Crystal	Symmetry	Theory	Theoretical excess of the least direct gap over the band gap in TASK [eV]
CdZn4Si2O8(O2)	C2221	TASK	0.03
BeGeN₂	Pna2₁	TASK	0.00